First-principles data

At the DFT-r2SCAN level, the (001) rubidium tungstate surface (#12) (a different cut) shows a surface energy per unit area of 0.31 J/m2. According to DFT-r2SCAN, ScMn5Ga7 (Imm2) (remark: the magnetic order is undecided) has a net magnetic moment μ of 0.00 μB per atom. At the a hydrogen-like model (on r2SCAN's band mass) level, a H interstitial defect (Hᵢ) in ZnWN₂ (#194) (remark: a hydrogen-like estimate) shows a donor CTL below the CB minimum of 0.01 eV and a trap depth of the deepest defect level, relative to the nearest band edge of 0.01 eV. At the r2SCANh level, CuZn₁₀GaS₁₂ (#8) shows a calculated bandgap of 2.06 eV. At the r2SCAN+rVV10 level, LiGaO2 (Pnma) shows a bulk modulus of 168 GPa. According to DFT-r2SCAN, In₂Zr₆N₃S₆ (#148) has a ΔEf of -1.59 eV atom⁻¹. At the DFT-r2SCAN level, the (101) LaScGe surface (#62) shows a surface energy per unit area of 0.98 J/m2. According to DFT-HSE06, Li₂MoTe₂ (#167) has a calculated minimum vertical gap between the valence and conduction bands of 1.98 eV. At the DFT-HSE06 level, NaAgAl2F8 (P21/c) shows a net magnetic moment μ of 0.00 μB per atom. When In (I4/mmm) is measured, the cohesive energy is 244 kJ/mol (enthalpy of atomization). When In (face-centred tetragonal, I4/mmm) is measured, the density is 7.31 g/cm³ (293 K). At the r2SCAN+rVV10 level, In (Pmmm) shows a density ρ of 7.07 g/cc, a formation energy ΔEcp relative to the most competing phases of 29 meV/atom, a cohesion energy of 2.62 eV atom⁻¹ and an electronic density of states at the Fermi level N(EF) of 0.41 per eV per atom. At the DFT-r2SCAN level, HfPt₅Si (#123) shows a modulus of rigidity (G) of 93 GPa and a Young modulus of 247 GPa. At the DFT-PBEsol level, CsRbSc₄Hf₆N₁₂ (#10) shows a modulus of rigidity (G) of 109 GPa and a Young modulus of 270 GPa.